| compound | space group | case | theory | remark | result |
|---|---|---|---|---|---|
| SrFe$_2$O$_3$ | Cmmm | (100) facet, 5.8-Å-thick slab | revPBE | doubtful: it includes the strain energy of another functional's geometry | surface energy 0.54 J/m2 |
| TlF-I | - | two-dimensional crystal, 2 ML | HSE06@PBE | - | calculated smallest direct gap 4.239 eV |